DFT results

We ran DFT-LDA on the (010) surface of Al4As3Sb (Cm) (10.3 Å film) and found that its ionisation energy is 5.26 eV.
Experimentally, BaSe (cubic, Fm-3m) has an ionisation energy of 4.7 eV (298 K, photoelectric threshold). We ran HSE06@PBE on the (110) surface of rock-salt BaSe (Fm-3m) (13.9 Å film) and found that its ionisation energy is 4.47 eV.
We ran r²SCAN+D3(BJ) on a nanosheet of ordered Sb2Se0.5Te2.5 (C2/m) (1-layer) and found that its ionisation energy is 5.01 eV.
We ran DFT (PBEsol) on a (100)-oriented InAgTe2 surface (P-42_1m) (film thickness 11.0 Å) and found that its ionisation energy is 5.06 eV.